r2SCAN+D3(BJ) gives In3B3N4P2 (Amm2) (at 15 GPa) a density of states within about 0.4 eV of the Fermi level of 0.187 states/eV per atom.
r2SCAN+rVV10 gives ReMn$_{2}$Ga (Fm$\bar{3}$m) an energy of formation of 0.08 eV per atom.